Calculated properties

[LAK on r2SCAN geometries] reduced-density amorphous InGaZnO4 (ρ = 4.75 g cm⁻³), O atom (bonded to 1 In, 1 Ga and 2 Zn; to 1 Ga and 2 Zn without the defect; 2.93 Å from the defect) at interstitial H (charge -1; as H on metal; nearest metals Ga at 1.5 Å, Ga at 3.6 Å, Ga at 3.6 Å and Zn at 3.9 Å) (remark: such values missed their lab check; a learned potential made the glass; usually not the lowest form at this charge; the sign means little, as η is near 1): C_Q(¹⁷O) = 2.57 MHz
[HSE06 on r2SCAN geometries] amorphous indium gallium zinc oxide with an atomic ratio of In:Ga:Zn = 1:3:2, O atom (neighbours Ga at 1.87 Å (which has 4 O), Ga at 1.89 Å (6 O), In at 2.11 Å (5 O); 2.99 Å from the defect) at an O vacancy holding one H (charge -1; as H on metal; the missing O was bonded to 2 Ga and 1 Zn; nearest metals Zn at 1.9 Å, Ga at 2.0 Å, Ga at 2.7 Å, Ga at 3.2 Å and In at 3.4 Å) (remark: such values missed their lab check; a learned potential made the glass; metals trap two of the electrons, and in HSE06 such forms are almost never as stable as charge +1): C_Q(¹⁷O) = 5.16 MHz, η (EFG) = 0.22
[DFT-r2SCAN] amorphous indium gallium zinc oxide with an atomic ratio of In:Ga:Zn = 5:1:3, O atom (bonded to 3 In and 1 Ga at 1.85 to 2.34 Å), defect-free quenched configuration #1 (remark: such values missed their lab check; a learned potential made the glass): C_Q(¹⁷O) = 2.51 MHz, η (EFG) = 0.44
[DFT-r2SCAN] amorphous indium gallium zinc oxide with an atomic ratio of In:Ga:Zn = 1:1:4, O atom (bonded to 1 Ga and 2 Zn; 2.96 Å from the defect) at an O vacancy holding one H (charge -1; as H on metal; the missing O was bonded to 1 Ga and 2 Zn; nearest metals Zn at 1.6 Å, Zn at 1.7 Å, Zn at 2.1 Å, Zn at 2.2 Å and Zn at 3.3 Å) (remark: such values missed their lab check; a learned potential made the glass; it may ionize in a larger cell; metals trap two of the electrons, and in HSE06 such forms are almost never as stable as charge +1; includes a lasting rearrangement of the glass): C_Q(¹⁷O) = 4.53 MHz, η (EFG) = 0.23
[HSE06 on r2SCAN geometries] amorphous In-Zn-O with In:Zn = 1:3, O atom (bonded to 2 In and 2 Zn; to 3 In and 2 Zn without the defect; 2.83 Å from the defect) at an O vacancy holding one H (charge +1; as H on metal; the missing O was bonded to 1 In and 3 Zn; nearest metals Zn at 2.0 Å, Zn at 2.0 Å, In at 2.4 Å, Zn at 2.4 Å and Zn at 3.2 Å) (remark: such values missed their lab check; a learned potential made the glass): C_Q(¹⁷O) = 1.61 MHz
[DFT-r2SCAN] amorphous indium gallium zinc oxide with an atomic ratio of In:Ga:Zn = 2:1:1, O atom (bonded to 3 In and 1 Zn; 3.87 Å from the defect) at an O vacancy holding two H (charge +2; as one H on metal and a hydroxyl; the missing O was bonded to 1 In, 1 Ga and 2 Zn; nearest metals In at 1.8 Å, Zn at 2.0 Å, Zn at 2.2 Å, Ga at 2.4 Å and Zn at 3.6 Å) (remark: such values missed their lab check; a learned potential made the glass): C_Q(¹⁷O) = -3.28 MHz, η (EFG) = 0.54
[HSE06 on r2SCAN geometries] amorphous indium gallium zinc oxide with an atomic ratio of In:Ga:Zn = 4:2:3, O atom (bonded to 2 Ga and 1 Zn; 3.89 Å from the defect) at interstitial H (charge -1; as H on metal; nearest metals In at 1.8 Å, In at 2.0 Å, Ga at 2.1 Å, In at 2.6 Å and In at 3.5 Å) (remark: such values missed their lab check; a learned potential made the glass; usually not the lowest form at this charge): C_Q(¹⁷O) = 4.04 MHz
[DFT-r2SCAN] amorphous In-Ga-O with In:Ga = 2:1, O atom (bonded to 4 In; 3.05 Å from the defect) at interstitial H (charge -1; as a hydroxyl; nearest metals Ga at 2.4 Å, In at 2.7 Å, In at 2.8 Å, In at 2.8 Å and In at 3.2 Å) (remark: such values missed their lab check; a learned potential made the glass; it may ionize in a larger cell; metals trap two of the electrons, and in HSE06 such forms are almost never as stable as charge +1): C_Q(¹⁷O) = 2.91 MHz, η (EFG) = 0.60
[HSE06 on r2SCAN geometries] amorphous In-Ga-Zn oxide (In:Ga:Zn = 1:3:6), O atom (bonded to 4 Zn; 3.12 Å from the defect) at an O vacancy (charge 0; the missing O was bonded to 1 Ga and 3 Zn; nearest metals Zn at 1.4 Å, Zn at 1.6 Å, Zn at 2.0 Å, Ga at 2.5 Å and Zn at 2.9 Å) (remark: such values missed their lab check; a learned potential made the glass): C_Q(¹⁷O) = 1.53 MHz
[LAK on r2SCAN geometries] amorphous indium gallium zinc oxide with an atomic ratio of In:Ga:Zn = 1:1:2, O atom (bonded to 1 Ga and 2 Zn at 1.84 to 1.92 Å), defect-free quenched configuration #5 (remark: such values missed their lab check; a learned potential made the glass): C_Q(¹⁷O) = 5.01 MHz
[HSE06 on r2SCAN geometries] amorphous Ga-Zn-O with Ga:Zn = 1:5, O atom (bonded to 1 Ga and 3 Zn; 3.77 Å from the defect) at interstitial H (charge -1; as a hydroxyl; nearest metals Ga at 2.4 Å, Zn at 2.5 Å, Zn at 2.5 Å, Zn at 2.6 Å and Zn at 3.0 Å) (remark: such values missed their lab check; a learned potential made the glass; it may ionize in a larger cell; metals trap two of the electrons, and in HSE06 such forms are almost never as stable as charge +1; includes a lasting rearrangement of the glass): C_Q(¹⁷O) = 1.83 MHz
[HSE06 on r2SCAN geometries] amorphous In-Ga-O with In:Ga = 1:5, O atom (bonded to 3 Ga; 2.80 Å from the defect) at an O vacancy (charge +2; the missing O was bonded to 3 Ga; nearest metals Ga at 2.0 Å, Ga at 2.2 Å, Ga at 2.3 Å, Ga at 3.2 Å and Ga at 3.9 Å) (remark: such values missed their lab check; a learned potential made the glass): C_Q(¹⁷O) = 5.63 MHz
[r2SCAN with semicore states] amorphous indium gallium zinc oxide with an atomic ratio of In:Ga:Zn = 5:1:6, O atom (bonded to 1 In, 1 Ga and 2 Zn at 1.91 to 2.22 Å), defect-free quenched configuration #1 (remark: such values missed their lab check; a learned potential made the glass): C_Q(¹⁷O) = 1.92 MHz